{"compound": "CuGeP₂", "space_group": "I4̄2d", "method": "r2SCAN meta-GGA", "V/N [Å³/atom]": 19}